formula & case & functional & remark & result \\
\hline
amorphous SiO$_2$ with 4.1 OH/nm² & reaction O-H* + O-SiI3* → (O)2SiI2* + HI (later ligand exchange; following O-H* + SiI4 → O-SiI3* + HI; the grafted Si is bonded to one O of the surface), 1.45 nm² cell & ωB97M-V//r2SCAN+rVV10 & r2SCAN+rVV10 missed its lab check on barriers; one patch of a glass that a learned potential made & ΔE‡ 1.35 eV; reverse barrier from the adsorbed products 1.36 eV \\
hydroxylated β-Ga2O3(010), with 5.8 terminal OH and 5.8 bridging OH per nm² & reaction O-SnCl3* + H2O → O-SnCl2(OH)* + HCl (co-reactant's ligand exchange; following O-H* + SnCl4 → O-SnCl3* + HCl; the grafted Sn is bonded to one O and two OH of the surface), 1.37 nm² cell & r2SCAN+rVV10 & this method missed its lab check on barriers; a higher saddle may lie on the way; the barrier may be largely the molecule's release from another site; the products lie above the transition state; the saddle covers only part of the step & E$_a$ from the adsorbed state 1.15 eV; transition-state energy relative to the separated reactants 0.22 eV; overall kinetic barrier for reaction and desorption (largest cumulative climb between any state and a later one) 1.48 eV \\